Computed values

otherwise H-terminated Si(110), band of the torsion of SiH bonded to Si (mixed with the bend of H bonded to two Si; one mode per cell) at the reacting site after the step SiH3* → SiH* + H2(g) (at two bonded surface atoms (Si-SiH3 and Si-H)), cell area 1.3 nm²
functional: r²SCAN+rVV10
remark: not checked against measurements; the product may have lower forms
integrated IR absorption intensity per cell, polarised along the surface normal: 1.3 km/mol

α-cristobalite SiO2(101) with 4.9 single silanols per nm², band of the O-H stretch of weakly hydrogen-bonded OH bonded to Si (2 modes per cell) at the reacting site after the step Ta-O-H* + HfCl4 → Ta-O-HfCl3* + HCl (earlier: TaCl5 binds at O-H and loses Cl as HCl, then H2O replaces the grafted group's Cl with OH, releasing HCl (four times)), 1.6 nm² cell
functional: PBEsol
remark: not checked against measurements; the product may have lower forms
integrated IR absorption intensity per cell, polarised along the surface normal: 110 km/mol

a-InGaZnO4 terminated by OH at an areal density of 6.9 nm⁻², band of the symmetric Ga-O stretch of OH bonded to Ga and W (mixed with the bend of OH bonded to Ga and W; one mode per cell) at the reacting site after the step O-WF5* + H2O → O-WF4(OH)* + HF (earlier: WF6 binds at O-H and loses F as HF), cell area 1.2 nm²
functional: r²SCAN+rVV10
remark: not checked against measurements; one small patch, and a learned potential made the glass; the product may have lower forms
integrated IR absorption intensity per cell, polarised along the surface normal: 5.0 km/mol

clean (110) surface of molybdenum, band of the symmetric C-H stretch of CH3 bonded to Ga (one mode per cell) at the reacting site after the step GaMe3 → GaMe2* + Me*, cell area 1.1 nm²
functional: rev-vdW-DF2
remark: not checked against measurements; the product may have lower forms
integrated IR absorption intensity per cell, polarised along the surface normal: 9.6 km/mol

bare Ir(111), band of the bend of CH bonded to two C and Ir (the 5th highest in wavenumber of 5 such; 3 modes per cell) at the reacting site after the step RuCp2 → Ru(C5H5)* + C5H5*, 1.0 nm² cell
functional: r²SCAN+rVV10
remark: not checked against measurements; the product may have lower forms
integrated IR absorption intensity per cell, polarised along the surface normal: 4.1 km/mol

uncovered AlN(10-10), band of the antisymmetric Al-N stretch of N bonded to three Al and Hf (the 2nd highest in wavenumber of 3 such; one mode per cell) at the reacting site after the step Hf(NMe2)4 → Hf(NMe2)3* + NMe2*, cell area 0.9 nm²
functional: r²SCAN+rVV10
remark: not checked against measurements; the product may have lower forms
integrated IR absorption intensity per cell, polarised along the surface normal: 31 km/mol

hydroxylated alpha-Al2O3 (0001) carrying 15.3 × 10¹⁴ bridging OH/cm², band of the bend of OH bonded to two Al (mixed with the bend of OH bonded to two Al and Hf; the lower in wavenumber of 2 such; one mode per cell) at the reacting site after the step O-H* + HfBr4 → O-HfBr3* + HBr, cell area 1.4 nm²
functional: rev-vdW-DF2
remark: not checked against measurements; the product may have lower forms
integrated IR absorption intensity per cell, polarised along the surface normal: 11 km/mol

β-Si3N4(0001) with 6.0 NH2 and 6.0 NH per nm², band of the twist of NH2 bonded to Hf and N (mixed with the rock of NH2 bonded to Hf and N; bend of NH bonded to Hf and N; one mode per cell) at the reacting site after the step N-HfCl3* + N2H4 → N-HfCl2(NHNH2)* + HCl (earlier: HfCl4 binds at N-H and loses Cl as HCl), 1.5 nm² cell
functional: rev-vdW-DF2
remark: not checked against measurements; the product may have lower forms
integrated IR absorption intensity per cell, polarised along the surface normal: 1.8 km/mol

hydroxylated (-111) surface of monoclinic ZrO2 with 4.5 bridging OH groups per nm², band of the Zr-O stretch of OH bonded to Zr (one mode per cell) at the reacting site after the step O-HfCl3* + H2O → O-HfCl2(OH)* + HCl (earlier: HfCl4 binds at O-H and loses Cl as HCl), cell area 1.3 nm²
functional: rev-vdW-DF2
remark: not checked against measurements; the product may have lower forms; less sure, as it couples to atoms that were held
integrated IR absorption intensity per cell, polarised along the surface normal: 45 km/mol

hydroxylated monoclinic HfO2(-111), with 2.3 terminal OH and 2.3 bridging OH per nm², band of the Hf-F stretch of F bonded to Hf and Mo (one mode per cell) at the reacting site after the step O-MoF5* + H2O → O-MoF4(OH)* + HF (earlier: MoF6 binds at O-H and loses F as HF), 1.3 nm² cell
functional: PBEsol
remark: not checked against measurements; other bonds also changed, which the equation doesn't show; the product may have lower forms; less sure, as it couples to atoms that were held
integrated IR absorption intensity per cell, polarised along the surface normal: 3.6 km/mol

bare Ta(110), band of the bend of CH bonded to two C and two Ta (mixed with the C-C stretch of CH bonded to two C and two Ta; the 3rd highest in wavenumber of 9 such; one mode per cell) at the reacting site after the step RuCp2 → Ru(C5H5)* + C5H5*, 1.2 nm² cell
functional: PBEsol
remark: not checked against measurements; the product may have lower forms
integrated IR absorption intensity per cell, polarised along the surface normal: 0.3 km/mol

clean (0001) surface of ruthenium, band of the bend of CH bonded to two C and Ru (mixed with the bend of CH bonded to two C and two Ru; the 2nd highest in wavenumber of 6 such; one mode per cell) at the reacting site before the step C5H5* → C5H4* + H* (earlier: Cp is adsorbed alone), cell area 1.0 nm²
functional: rev-vdW-DF2
remark: not checked against measurements
integrated IR absorption intensity per cell, polarised along the surface normal: 0.0 km/mol